Calculated properties

Within GAM, Au5Zn2Al2 in C2/m is found to have an electronic DOS in a window of about ±0.2 eV centered on the Fermi energy of 0.253 states/eV per atom.

Sn2BiSb3Te8 in R3m was studied in rVV10, where its c33 equals 46.29 GPa, its c44 equals 29.17 GPa and its polycrystalline Poisson's ratio ν (Hill average) equals 0.248.

Magnesium replacing beryllium in BeCdSn2As4 in I-42m (1/5 substitution) was studied in mBEEF (remark: doubtful: it includes the strain energy of another functional's geometry), where its substitution energy equals -0.35 eV.

The (110) surface of LaRhP in I41md (7.2 Å film) was studied in PET-MAD-S 1.6 (machine-learned potential), where its surface energy σ equals 1.19 J/m².